| Crystal | Symmetry | Functional | Remark | Formation energy referenced to the I4/mmm phases of Cs2CuBrCl6 and K2CuBrCl6 [meV atom⁻¹] |
|---|---|---|---|---|
| tetragonal CsKCuBrCl6 | I-4m2, no. 119 | DFT-r2SCAN | doubtful: the cell and its end members may not have kept one structure | 1.641 |